a (001)-oriented ZnPdMg3 surface (space group C2/m, #12) (11.3 Å film) was studied in PET-OMat-S (machine-learned potential), where its surface energy per unit area equals 0.91 J m⁻².
Within vdW-DF2, the (110) surface of K5H3F2 (space group C2/m) (14.6 Å film) (remark: doubtful: it includes the strain energy of another functional's geometry) is found to have a surface energy per unit area of 0.52 J m⁻².
a (110)-oriented Ru5TaTi4 surface (space group P4/mmm, #123) (8.7 Å film) was studied in vdW-DF-cx (remark: doubtful: it includes the strain energy of another functional's geometry), where its surface energy per unit area equals 2.90 J m⁻².
a (001)-oriented ordered PbSe0.8Te0.2 surface (space group I4/mmm, #139) (15.4 Å film) was studied in PET-OMat-S (machine-learned potential), where its surface energy per unit area equals 0.17 J m⁻².
a (110)-oriented AlNaFr2Cl6 surface (space group Fm-3m, #225) (14.6 Å film) was studied in r²SCAN, where its surface energy per unit area equals 0.25 J m⁻².
a (100)-oriented zircon-type VLuO4 surface (3.5 Å film) was studied in r²SCAN+D3(BJ)-ATM (remark: doubtful: it includes the strain energy of another functional's geometry), where its surface energy per unit area equals 0.88 J m⁻².
Within HISS, a (10-11)-oriented ZrBe2 surface (space group P6/mmm, #191) (9.2 Å film) (remark: doubtful: it includes the strain energy of another functional's geometry) is found to have a surface energy per unit area of 2.00 J m⁻².
Within GGA-PBEsol, a (10-10)-oriented CoTi6Se2 surface (space group P-62m, #189) (11.9 Å film) is found to have a surface energy per unit area of 1.55 J m⁻².
a (100)-oriented Cu4Mg2Ca surface (space group I4/mmm, #139) (13.1 Å film) was studied in LDA (remark: doubtful: it includes the strain energy of another functional's geometry), where its surface energy per unit area equals 1.31 J m⁻².
Within r²SCAN, the (11-20) surface of Nb2WMoC4 (space group P3m1) (4.4 Å film) is found to have a surface energy per unit area of 3.13 J m⁻².
Within r²SCAN+SOC, a (101)-oriented Pt2IrNb3 surface (space group P4/mmm, #123) (10.9 Å film) (remark: doubtful: it includes the strain energy of another functional's geometry) is found to have a surface energy per unit area of 2.80 J m⁻².
The (100) surface of CuZn2Al (space group I4/mmm) (7.5 Å film) was studied in LDA (remark: doubtful: it includes the strain energy of another functional's geometry), where its surface energy per unit area equals 1.36 J m⁻².
a (010)-oriented ordered In0.5Ga0.5P surface (space group Cm, #8) (10.0 Å film) was studied in r²SCAN, where its surface energy per unit area equals 0.77 J m⁻².
Within GGA-PBEsol, a (11-20)-oriented InHf2N surface (space group R3m, #160) (8.0 Å film) is found to have a surface energy per unit area of 1.98 J m⁻².
a (100)-oriented AgSrGe3 surface (space group I4mm, #107) (4.5 Å film) was studied in PBEsol+D3(BJ) (remark: doubtful: it includes the strain energy of another functional's geometry), where its surface energy per unit area equals 1.02 J m⁻².
Within HSE, a (100)-oriented Zn3BeTe4 surface (space group I-42m, #121) (8.9 Å film) is found to have a surface energy per unit area of 0.85 J m⁻².
a (100)-oriented NiLaGe surface (space group P4/nmm, #129) (8.4 Å film) was studied in GGA-PBEsol, where its surface energy per unit area equals 1.14 J m⁻².
a (100)-oriented Fe2B surface (space group I4/mcm, #140) (5.0 Å film) was studied in GGA-PBEsol, where its surface energy per unit area equals 3.73 J m⁻².
Within vdW-DF3-opt1, a (110)-oriented AlIn2P3 surface (space group Cmc21, #36) (11.9 Å film) (remark: doubtful: it includes the strain energy of another functional's geometry) is found to have a surface energy per unit area of 0.76 J m⁻².
a (110)-oriented Al2Cu4TiSc surface (space group I41/amd, #141) (4.3 Å film) was studied in GGA-PBEsol, where its surface energy per unit area equals 1.84 J m⁻².
a (10-10)-oriented Ag2RhMg3 surface (space group P-3m1, #164) (7.8 Å film) was studied in HSE (remark: doubtful: it includes the strain energy of another functional's geometry), where its surface energy per unit area equals 1.21 J m⁻².
Within r²SCAN+SOC, a (100)-oriented Ru2CaC2 surface (space group I4/mmm, #139) (7.5 Å film) is found to have a surface energy per unit area of 1.49 J m⁻².
a (001)-oriented Ru3Cr surface (space group Pmmn, #59) (13.8 Å film) was studied in GGA-PBEsol, where its surface energy per unit area equals 2.94 J m⁻².
a (11-20)-oriented TlGdTe2 surface (space group R-3m, #166) (8.8 Å film) was studied in GGA-PBEsol, where its surface energy per unit area equals 0.51 J m⁻².